Calculated properties

Task: estimate the DFT-r2SCAN result for BaWC2 (barium tungsten carbide) (No. 62).
Answer: volume per atom 19.8 A^3/atom

Task: estimate the DFT-r2SCAN result for YWN3 (yttrium tungsten nitride) (No. 62).
Answer: volume per atom 14.8 A^3/atom

Task: estimate the DFT (LDA) result for CoTiTe (F-43m).
Answer: volume per atom 16.1 A^3/atom

Task: estimate the DFT-r2SCAN result for MgGeTeO6 (P312).
Answer: volume per atom 10.0 A^3/atom

Task: estimate the DFT-r2SCAN result for Li4MgZr15N20 (Pm).
Answer: volume per atom 11.6 A^3/atom

Q: What does DFT-r2SCAN give for Mo2CH (No. 164)?
A: The volume per atom is 9.7 A^3/atom.

Q: What does DFT-HSE06 give for Ge1 Se4 Tl4 (No. 114)?
A: The volume per atom is 34.3 A^3/atom.

Task: estimate the r²SCAN+rVV10 result for Cl2 K2 Pb1 Te1 (No. 139).
Answer: volume per atom 32.5 A^3/atom

Q: What does DFT-r2SCAN give for Pd3CuZn2 (P4/mmm)?
A: The volume per atom is 13.6 A^3/atom.

Q: What does DFT-r2SCAN give for SrSi(BO3)2 (R-3)?
A: The volume per atom is 10.2 A^3/atom.

Task: estimate the DFT-PBEsol result for ScTaCo2Bi2 (I-42d).
Answer: volume per atom 18.5 A^3/atom

Task: estimate the DFT-r2SCAN result for CaThTa2O8 (calcium thorium tantalum oxide) (No. 5).
Answer: volume per atom 13.0 A^3/atom